DFT results

- gaseous HfF4(OMe2)⁺, doublet, in loosely held pieces, cation of: (dimethyl ether)tetrafluorohafnium: ωB97X-D3(BJ) distance between the closest pair of hafnium and fluorine atoms 1.888 angstrom, Hf–O interatomic distance 4.334 angstrom